Computed values

Task: estimate the r²SCAN result for the coincidence interface of Rh(111) with Si-terminated 3C-SiC(111) (matched at 4:3 surface cells, rotated by 30°, SiC strained by 0.7% and 0.7%) (remark: an idealized interface).
Answer: d_min(Rh-C) across the interface 2.60 Å and d_min(Rh-Si) across the interface 2.37 Å